First-principles data

1. In2PSb (I-42d): HSE06+D3 highest Γ-point phonon frequency without LO–TO splitting (HSE06) 334 1/cm, HSE06 intensity of the strongest IR band as a share of the total IR intensity 36 %, HSE06 integrated intensity of the strongest infrared band 429 km/mol per formula unit, total IR intensity per unit volume (HSE06) 10.53 km/mol per Å³, HSE06 frequency of the most intense IR mode 306 1/cm
2. ordered ZrSn0.25Si0.75 (P2_1/m): r²SCAN heat of formation -0.81 eV/atom
3. CoFe(100) slab (Fd-3m): r²SCAN E_vac − E_F 3.77 eV
4. silver tetrathioarsenate(210) slab (Pmn2_1): r²SCAN+rVV10 (remark: perhaps lowered by a distortion) surface formation energy 0.44 J m⁻²